First-principles data

When Cd4SSeTe2 (P-42m) is calculated with PET-OMAD-S+D3(BJ) (machine-learned potential) (remark: without LO-TO splitting), the highest zone-center phonon is 260 cm-1.